DFT results

Calculations on Zn2SeTe (P3m1) with DFT-LDA yield a cell volume per atom of 24.0 A^3/atom.

Calculations on InAl3As4 (Amm2) with PBE0@PBE yield a calculated bandgap energy of 2.58 eV.

Calculations on MgGaAlSe4 (I-4) with DFT (r2SCAN) (remark: without LO-TO splitting) yield a highest phonon wavenumber at q = 0 (without LO–TO splitting) of 364 cm^-1.

With HSE06@PBE, we obtain for Pb2BiTaO6 (Amm2) (-1.5% biaxial strain in the (001) plane) a calculated bandgap energy of 2.25 eV.